Calculations on the oxygen-vacancy–hydrogen complex near the interface of amorphous-HfO₂-capped monolayer MoS₂ (z = 1.1 Å into amorphous HfO₂, with z = 0 at interface 1) with HSE06+D3(BJ) (remark: one site in one model; the defect moves or rebonds away from this site; a lower structure may be missing; the passivant doesn't stay bonded at the defect; includes a wider rearrangement of the stack; not checked against measurements) yield a binding energy (positive if bound) relative to interstitial H 5.4 Å into the amorphous HfO2 (Fermi level at the VBM of monolayer MoS2) of -0.30 eV, a binding energy (positive if bound) relative to interstitial H 5.4 Å into the amorphous HfO2 (Fermi level at mid-gap of monolayer MoS2) of -0.30 eV and a binding energy (positive if bound) relative to interstitial H 5.4 Å into the amorphous HfO2 (Fermi level at the CBM of monolayer MoS2) of -0.30 eV.